DFT results

According to r2SCAN with HSE06's opening, a-SiO₂/largely crystalline HfO₂ with a layer of (Ba,Sr)O_x, Ba:Sr = 50:50 (remark: a learned potential made the glass) has a calculated slab energy gap (E_c − E_v) of 4.634 eV.
At the r2SCAN+rVV10 level, Mo(110)/rutile-structured TiO₂(101) shows an interfacial spacing d of 1.46 angstrom.
At the r²SCAN level, the P-on-N substitutional defect at the interface of AlN on (0001)-oriented GaN (2.85×10¹⁴ per cm²) shows an energy to transfer the dopant from the GaN interior to the interface of 0.00 eV, an energy to transfer the dopant from the AlN interior to the interface of -1.51 eV and an energy of partitioning from GaN into AlN of 1.51 eV.
According to r2SCAN with HSE06 band edges, the Ge(111)/AuSn interface (remark: this method failed its lab check) has a Schottky barrier Φ_n of 0.67 eV and a Schottky barrier Φ_p of -0.02 eV.
At the HSE level, Ga in place of Ge at the interface of Y3Ge5(0001) on Ge(111) (1.2×10¹⁴ per cm²) (remark: an idealized interface; the same calculation in r2SCAN failed its lab check) shows an energy on the substitutional site in the interior of Ge relative to the main interface site of 0.61 eV, a relative energy (Ge site in the 3rd Ge atomic layer vs. main interface site) of 0.14 eV and an energy at the substitutional site in the second Ge atomic layer relative to the main interface site of 0.00 eV.
According to r2SCAN+rVV10, tetragonal BaNb₇O₉(001)/hexagonal Zn(0001) has a separation work of 0.94 J/m², a d_min (film–substrate) of 2.39 angstrom and a contact potential difference Φ(BaNb₇O₉) − Φ(Zn) of -1.18 eV.
According to r2SCAN+rVV10, 4H SiC(10-10) on P42/mnm ZnF2(110) has a separation work of 2.57 J/m², a d_min (film–substrate) of 1.62 angstrom and an interface dipole of -0.74 eV.
At the r2SCAN+rVV10 with HSE06 band edges level, a monoclinic Ag₂SiS₃(101̄)/hexagonal MoS₂(0001) heterostructure shows a barrier height for holes going from Ag₂SiS₃ to MoS₂ of -0.37 eV and a barrier height for electrons going from MoS₂ to Ag₂SiS₃ of 0.69 eV.